{"formula": "tetragonal SrMg₂PtSn", "sg": "I4mm", "xc": "DFT (r2SCAN)", "density of states at the Fermi level [per eV per atom]": 0.52}